{"formula": "LiVO2F2", "sg": "P2_1/m, monoclinic", "xc": "r²SCAN+U", "formation enthalpy [eV per atom]": -2.72}
{"formula": "KAuO", "sg": "Cmcm, orthorhombic", "xc": "r²SCAN+rVV10", "formation enthalpy [eV per atom]": -0.88}